formula, symmetry, system, method, remark, result
Lu₂NiSn₆, Cmmm, r2SCAN-optimized geometry with lattice parameters a < c < b, HSE06 + Boltzmann transport with a constant mean free path, the same calculation in r2SCAN missed its lab check; a component's sign depends on the scattering that is assumed; so anisotropic that a polycrystal's value can lie far from the mean, "low-field Hall coefficient R0 for H ∥ a at T = 295 K 5.19 ×10⁻¹⁰ m³/C; ordinary RH at 295 K (H ∥ b, low-field limit, negative if electron-like) 1.81 ×10⁻¹⁰ m³/C; low-field ordinary Hall coefficient RH at 295 K for B ∥ c 3.58 ×10⁻¹⁰ m³/C; orientationally averaged weak-field ordinary Hall coefficient at 295 K 3.53 ×10⁻¹⁰ m³/C"
*CH₃NH → *CH₃N + *H over Ru(101̄5), -, -, rev-vdW-DF2, -, "r(N···H) of the scissile bond in the transition structure 1.48 Å; magnitude of the imaginary vibrational wavenumber at the saddle point, slab kept rigid 1238 cm⁻¹; Q_ads^TS (Bader, net) -0.51 e; zero-point energy correction to the forward activation energy -0.24 eV"
diamond cubic Si, Fd-3m, "interstitial Hf, net spin 3 μB at charge +1 and 2 μB at charge 0", HSE06 hybrid DFT, "the spin is unsure; such barriers missed their lab check, and real ones can be far lower", "ΔEb for e⁻ capture (Marcus), initial charge state +1 0.17 eV; classical hole trapping barrier from configuration-coordinate potential energy curves, defect charge 0 before capture 2.41 eV"
amorphous HfO2 with 6.7 OH per nm², -, "reaction O-[C8H11O2Si]* + Hf(NMe2)4 → O-Hf(NMe2)3* + [C8H11O2Si]NMe2* (Hf(NMe2)4 = tetrakis(dimethylamido)hafnium) at a full inhibitor layer of trimethoxy(phenyl)silane (bound by SiPh(OMe)3 + H* → SiC8H11O2* + CH4O; 2.5 per nm²), 1.19 nm² cell", rev-vdW-DF2//r2SCAN+rVV10, "not checked against measurements; from a constrained structure, not a true saddle; one patch of a glass that a learned potential made", ETS − E(separated reactants) 3.85 eV; activation energy from the adsorbed state 4.56 eV
LiNbO₃, R3c, "LiNbO₃-type phase, under pure shear stress on (011̄2) along [011̄1̄]", r2SCAN meta-GGA, -, strain along the plane normal under 15.8% shear 2.3 %; strain along the plane normal under 16.6% shear 2.8 %
*MoOF₃ → *MoOF₂ + *F over Mo(321), -, -, optB88-vdW//rev-vdW-DF2, the same calculation in rev-vdW-DF2 missed its lab check, activation energy (Ea) relative to the adsorbed reactant state 0.06 eV
non-crystalline SiO₂ with 4.1 F atoms per square nanometre, -, "reaction Si* + F* + HI(g) → SiI* + HF(g) at a top Si atom (originally bonded to 3 O and 1 F), surface unit cell of 1.45 nm²", r2SCAN+rVV10, not checked against measurements; one patch of a glass that a learned potential made, reaction energy of ligand uptake 0.81 eV
corundum (Al₂O₃), -, B at the Al position (B_Al), r2SCAN with HSE06 band edges + a polaron self-interaction correction, -, 0–0 transition energy for electron capture starting from charge state +1 6.24 eV; relaxation energy for electron capture in charge state +1 1.40 eV; mean phonon energy ħω for electron capture at q = +1 79 meV; lower limit on the Huang–Rhys factor for electron capture by a center of charge +1 17.7; classical barrier height Eb for radiationless electron capture at defect charge +1 4.21 eV; emission FWHM at 300 K for electron capture in charge state +1 0.82 eV
"wurtzite Al₀.₆₇Sc₀.₃₃N alloyed with Mg and Ti at 2.08% and 2.08% of the cation sites, respectively", -, "zero stress, one Al₃₀Sc₁₆TiMgN₄₈ special quasirandom structure (SQS)", r2SCAN+rVV10, -, vL along c at constant D 8.68 km s⁻¹
an isolated pair of neutral Os and Pb atoms, -, "lowest electronic state found, relative to the separate atoms", scalar-relativistic CCSD(T), "not checked against measurements; lacks spin-orbit coupling, which matters here; less sure, as one determinant describes the pair poorly", two-body interaction energy at 2.4 Å separation -2.488 eV
TiB2, P6/mmm, "Cu migration by the vacancy mechanism, on Ti's site, paired with a vacancy of Ti", RPBE on r2SCAN geometries, not checked against measurements; may not be converged with the cell's size, "vacancy–solute binding energy, positive for attraction -0.11 eV"
Ge-doped polar orthorhombic ZrO₂ (Pca2₁) with Ge on 6.25% of cation sites, -, "(001) thin film under 0% epitaxial strain, equal biaxial, one Zr₃₀Ge₂O₆₄ SQS supercell, single-domain, Cartesian 1 along the longest lattice vector of the polar cell, 3 along +P with fluorite as the zero of polarization", DFT-LDA, not checked against measurements, elastic tensor component C44 80 GPa; elastic tensor component C55 74 GPa; elastic tensor component C66 112 GPa